First-principles data

a film of NiSi on ZnS(001) was studied in r2SCAN, where its specific interface energy γ_i equals 1.54 J m⁻².
a film of Hf3Si2 on GaP(100) was studied in r2SCAN, where its specific interface energy γ_i equals 0.413 J m⁻².
Within r2SCAN, a film of Sc on ZnS(001) is found to have a specific interface energy γ_i of -3.06 J m⁻².
Within r2SCAN, a film of Zr on Ge(100) is found to have a specific interface energy γ_i of -2.04 J m⁻².
Within r2SCAN, a film of Os on Si(100) is found to have a specific interface energy γ_i of 1.03 J m⁻².
Within r2SCAN, a film of Ca5Si3 on Si(110) is found to have a specific interface energy γ_i of 0.565 J m⁻².
Within r2SCAN, a film of ErSi on BeTe(001) is found to have a specific interface energy γ_i of -0.0346 J m⁻².
a film of Ti5Si3 on BeTe(001) was studied in r2SCAN, where its specific interface energy γ_i equals 1.01 J m⁻².
Within r2SCAN, NiSi on BP(001) is found to have a specific interface energy γ_i of 1.29 J m⁻².
Within r2SCAN, a film of Bi on Ga2AsSb(110) is found to have a specific interface energy γ_i of 0.443 J m⁻².
Within r2SCAN, a film of HfSi on ZnS(110) is found to have a specific interface energy γ_i of -0.292 J m⁻².
Within r2SCAN, Sc on ZnSe(110) is found to have a specific interface energy γ_i of -3.01 J m⁻².
Within r2SCAN, Ti2AlN on InP(001) is found to have a specific interface energy γ_i of -0.842 J m⁻².
a film of V5Si3 on SiGe(110) was studied in r2SCAN, where its specific interface energy γ_i equals 1.64 J m⁻².
Within r2SCAN, Au on ZnS(001) is found to have a specific interface energy γ_i of 0.952 J m⁻².
Within r2SCAN, a film of Hf3Si2 on CdSe(10-10) is found to have a specific interface energy γ_i of -0.112 J m⁻².